Computed values

According to HSE06+D3, Ga4Al4Se7S [P3m1] has a lattice constant a of 3.725 Å, a lattice constant c of 33.00 Å, a density of 4.069 g/cm³, a mean distance to the nearest neighbour of 2.433 Å, a shortest distance from Se to its first shell of neighbours of 2.433 Å and a longest distance from Se to its first shell of neighbours of 2.452 Å.